Simulation summary

compound; space group; method; states at the Fermi level [per eV per atom]
Cu4Au5Ge; P4/mmm; DFT-r2SCAN; 0.29